Computed values

tungsten substituting for nickel at the coincidence interface of NiAl(110) with N-terminated wurtzite-type AlN(000-1), substitutional solute on the Ni sublattice at 2.7 Å from the interfacial plane, 0.93 nm² per solute, 8:11 supercell matching, rotation 12.4°, in-plane strain in AlN of 3.7% and -2.7%; r2SCAN (remark: not checked against measurements; an idealized interface, with no sites tried inside the AlN); energy change on moving the solute from a substitutional site in bulk NiAl to the segregation site -0.88 eV